DFT results

transition-state theory on optB88-vdW//r2SCAN+rVV10 (no better than guessing on published processes) run on TiN(111), with a full layer of O in the places of the next N, and H on one O in three versus amorphous HfO2 with 6.7 OH per nm², initial uptake of MoO2Cl2 after the inhibitor butylphosphonic acid (100 Pa; a layer with a one-molecule gap in each cell wherever it stays), precursor at 10 Pa (remark: r2SCAN+rVV10 missed its lab check on sticking probabilities; first steps on ideal surfaces, not a film's selectivity; one patch of a glass that a learned potential made; the limits are for a further step that takes 1 s or no time; this approach missed its lab check on selectivity; uptake on HfO2 is rough; uptake on oxidised TiN is rough) finished: lower limit of log10 of the uptake rate on oxidised TiN over that on HfO2 (250 °C) = -1.2, lower limit of log10 of the uptake rate on oxidised TiN over that on HfO2 (400 °C) = -1.4, lower limit of log10 of the uptake rate on oxidised TiN over that on HfO2 (550 °C) = -1.2, upper limit of log10 of the uptake rate on oxidised TiN over that on HfO2 (250 °C) = 2.9, upper limit of log10 of the uptake rate on oxidised TiN over that on HfO2 (400 °C) = 3.4, upper limit of log10 of the uptake rate on oxidised TiN over that on HfO2 (550 °C) = 3.7